Simulation summary

- reaction MoO2(acac)2* + H* → MoO2(acac)* + Hacac* on Mo(111), Hacac: acetylacetone (enol), acac: acetylacetonate: harmonic transition-state theory on RPBE//rev-vdW-DF2 (remark: probably too high; only an estimate, as no saddle converged) log10 of the forward rate constant in s⁻¹ (200 °C, per site at unit coverages) 2.9, log10 of the forward rate constant in s⁻¹ (300 °C, per site at unit coverages) 5.1, log10 of the forward rate constant in s⁻¹ (400 °C, per site at unit coverages) 6.6, log10 of the backward rate constant in s⁻¹ (300 °C, per site at unit coverages) 7.5
- SiO2 (amorphous, 1.4 free OH/nm²), one impact of a neutral 5 eV O atom, incident along the normal, on a line that passes 0.34 Å from O 0.6 Å below the top and 1.46 Å from Si 1.2 Å below the top, slab at 0 K, at the moment of the greatest force on the projectile: PBEsol on r²SCAN geometries (remark: not checked against measurements; one trajectory, not a mean; a learned potential made the glass) potential energy (relative to the slab at rest and the projectile far away) 1.00 eV
- HfO2 (space group Pca21), Lu on Hf's site, charge 0, spin 1/2, about C1 symmetry, nucleus: O with 3 Hf at 2.12 to 2.24 Å and 1 O at 2.34 Å, with the most spin: DD-PBE0 on HSE06 geometries (remark: a lower, rearranged state exists; the defect's images may have set the spin's place; the electron may be partly the host's own) isotropic ¹⁷O hyperfine coupling a -48.4 MHz, axial ¹⁷O hyperfine coupling b (A∥ = a + 2b) -81.2 MHz, quadrupole coupling eQVzz/h of ¹⁷O -7.80 MHz, net spin on the atom (in its Voronoi cell) 0.509 electrons